Computed values

Compound, System, Theory, Remark, Photon energy at which the O K-edge absorption cross section first reaches 0.25 Mb [eV], Center of gravity of the O K-edge absorption from 528 to 548 eV [eV], "E_peak (O K-edge XAS, peak 1 of 3) [eV]", Energy of the 2nd of 3 peaks in the O K-edge XANES [eV], Energy position of peak 3 of 3 in the O K-edge absorption spectrum [eV]
InGaZnO4 with an amorphous structure, "O atom (neighbours Ga at 1.92 Å (which has 4 O), Ga at 1.94 Å (4 O), Zn at 1.99 Å (5 O), In at 2.28 Å (6 O); 2.47 Å from the defect) at an O vacancy (charge +2; the missing O was bonded to 2 In and 1 Ga; nearest metals Ga at 2.4 Å, In at 2.5 Å, In at 2.5 Å, Ga at 3.0 Å and Zn at 3.1 Å), broadened by 1 eV, energy scale aligned to the experimental peak of ZnO", r2SCAN with a full core hole, such values missed their lab check; a learned potential made the glass, 532.67, 538.91, 535.0, 539.0, 546.6